Calculations on the reaction Mo((CH3)3CN)2Cl2* → Mo((CH3)3CN)2Cl* + Cl* on Mo(110) precovered with 6.8 Cl per nm² (1.75 nm² cell) with rev-vdW-DF2 (remark: an earlier saddle may be higher) yield a Mo-Cl distance in the transition state (breaking bond) of 3.65 Å, a magnitude of the transition state's imaginary frequency (rigid slab) of 10 cm-1, a net Bader charge on the adsorbate in the transition state of -0.96 e and a zero-point correction to the forward barrier of 0.00 eV.